According to PBEsol+D3(BJ), Zn substituting for In (site 1 of 5) in In5GaP6 (Pm) (1 in 10) (remark: doubtful: it includes the strain energy of another functional's geometry) has a substitution energy of 0.60 eV.

At the PET-OMat-S+D3(BJ) (machine-learned potential) level, a substitutional germanium impurity at the gallium site (site 2 of 4) in trigonal Ga4TeSe2S (P3m1) (1 of 16 replaced) shows a substitution energy of 1.37 eV.

According to PBE, Ag substituting for Si in GeSi2O6 (C2) (1 in 8) (remark: doubtful) has a substitution energy of 11.62 eV.

At the PBEsol level, a substitutional lanthanum impurity at the barium site in cubic SnBaO3 (1 of 8 replaced) (remark: doubtful) shows a substitution energy of -0.81 eV.

According to PBEsol, a substitutional arsenic impurity at the germanium site (site 1 of 12) in monoclinic Ge3C (Cm) (1 of 36 replaced) (remark: doubtful: it relaxed to a cell whose proportions differ from the given one's by over 8%) has a substitution energy of 0.90 eV.

At the RPBE level, a substitutional germanium impurity at the silicon site (next to 1 Mo, 5 Si and 4 W) in orthorhombic MoW3Si8 (Pmmm) (1 of 16 replaced) (remark: doubtful: it includes the strain energy of another functional's geometry) shows a substitution energy of 0.86 eV.

According to PBE, a substitutional tin impurity at the gallium site in a sheet of GaS (1 of 18 replaced) has a substitution energy of 1.85 eV.

At the SevenNet-0+D3(BJ) (machine-learned potential) level, a substitutional silicon impurity at the gallium site (site 2 of 3) in trigonal Ga3InSe4 (P3m1) (1 of 12 replaced) shows a substitution energy of 0.41 eV.

According to PET-OMat-S (machine-learned potential), a substitutional zinc impurity at the germanium site (site 2 of 2) in α-CaGe2 (1 of 16 replaced) has a substitution energy of 0.69 eV.

At the MACE-MPA-0 (machine-learned potential) level, a substitutional phosphorus impurity at the selenium site (6-fold site) in monoclinic Bi2Ba2O2Se3 (C2/m) (1 of 9 replaced) shows a substitution energy of 1.83 eV.

At the r²SCAN+D3(BJ)+SOC level, P substituting for S (next to 3 W) in WNbS2Se2 (P3m1) (1 in 8) (remark: doubtful: it includes the strain energy of another functional's geometry) shows a substitution energy of 1.82 eV.

According to PBEsol, As substituting for O (next to 6 Mg) in Mg6CdZnO8 (P4/mmm) (1 in 16) has a substitution energy of 7.84 eV.

At the PBEsol level, I substituting for S in a sheet of Ge4SSe3 (1 in 4) (remark: doubtful) shows a substitution energy of 1.04 eV.

According to PBE+D4, a substitutional aluminum impurity at the gallium site in monoclinic GaIn2Sb2As (Cm) (1 of 6 replaced) (remark: doubtful: it includes the strain energy of another functional's geometry) has a substitution energy of -0.07 eV.

At the r²SCAN level, a substitutional aluminum impurity at the lead site in hexagonal Pb3La5 (P6_3/mcm) (1 of 12 replaced) shows a substitution energy of 1.39 eV.

According to PBE, a substitutional phosphorus impurity at the carbon site in rocksalt ZrC (Fm-3m) (1 of 16 replaced) has a substitution energy of 0.06 eV.